Computed values

According to HSE06, Ti<sub>3</sub>Pt<sub>4</sub>Bi<sub>4</sub> (I-42m, #121) (+2% biaxial strain in the (100) plane) has an atomic volume of 22.9 A^3/atom.
According to r²SCAN, MnRh<sub>5</sub> (Cmmm, #65) has an atomic volume of 13.8 A^3/atom.
According to MACE-MPA-0 (machine-learned potential), MnFe<sub>4</sub>Pt<sub>2</sub>Ni (P2/m, #10) (P2/m order) has a bulk modulus of 168 GPa.
According to GW (G0W0 from r²SCAN), SnSi<sub>4</sub>O<sub>9</sub> (C2, #5) (at 6 GPa) has a theoretical energy band gap of 5.31 eV.
At the LDA level, ZrPd<sub>2</sub>Co (P4/mmm, #123) shows a magnetic moment per atom of 0.17 μB/atom.
At the r²SCAN level, BeCdHg<sub>4</sub>Zn<sub>2</sub>Te<sub>8</sub> (Cm, #8) (at 1 GPa) shows a theoretical lowest direct bandgap of 0.414 eV.
According to HSE06+D3, LuGaCl<sub>6</sub> (C2, #5) has a D<sub>calc</sub> of 3.517 g/cm3, a nearest-neighbor distance averaged over all atoms of 2.405 Å, an a-axis length of 6.409 Å, a b-axis lattice constant of 11.11 Å, a c-axis length of 6.426 Å and a cell angle beta (conventional cell) of 109.2 °.
At the r²SCAN level, Ir<sub>4</sub>AgCu (Amm2, #38) (-2.4% uniaxial strain along [010]) shows an atomic volume of 14.2 A^3/atom.
According to MACE-MPA-0 (machine-learned potential), ordered Ge<sub>2</sub>Se<sub>2.5</sub>S<sub>0.5</sub> (C2/m, #12) (remark: doubtful: it relaxed to a cell whose proportions differ from the given one's by over 8%; without LO-TO splitting) has a highest-frequency Γ mode without LO–TO splitting of 230 cm-1.
At the rev-vdW-DF2 level, SnZnSe<sub>2</sub> (P6<sub>3</sub>mc, #186) shows an atomic volume of 28.0 A^3/atom.
According to MACE-MPA-0 (machine-learned potential), ordered Hf<sub>0.5</sub>Zr<sub>0.25</sub>Ti<sub>0.25</sub>N (C2/m, #12) (+1% uniaxial strain along [100]) has an elastic strain energy of 1.082 meV/atom and a stress along the uniaxial loading direction (positive for tension) of 3.052 GPa.
At the r²SCAN level, ordered Al<sub>0.5</sub>Ga<sub>0.5</sub> (R-3m, #166) (-0.5% biaxial strain in the (0001) plane) (remark: doubtful: the k-mesh, or the interpolation on it, may be too coarse) shows an atomic volume of 16.4 A^3/atom.
Experiment gives In0.2Ga0.8As (alloy, F-43m) a band gap of 1.13 eV (film, 300 K, direct; epitaxial single crystal on (100) GaAs, n = 1e17-1e18 cm-3, electroreflectance). At the HSE06 level, ordered In<sub>0.2</sub>Ga<sub>0.8</sub>As (Cm, #8) shows a theoretical lowest direct bandgap of 1.063 eV.
At the PET-OMat-S (machine-learned potential) level, intermetallic Ce2YMn4Sn4 (Immm) shows an enthalpy of formation of -0.31 eV atom⁻¹.
According to PET-OMat-S (machine-learned potential), Ti<sub>4</sub>CrCu<sub>3</sub> (P4/mmm, #123) has an atomic volume of 14.4 A^3/atom.
According to HSE06, AgNiF<sub>4</sub> (P2<sub>1</sub>/c, #14) (spins up-down-up-down) has a largest atomic spin magnetic moment of 1.719 Bohr magnetons.